First-principles data

crystal & symmetry & theory & theoretical whole band gap of the insulating spin [eV] \\
\hline
RbCu2NiCl8 & P-3, #147 & r²SCAN+U+rVV10 & 3.05 \\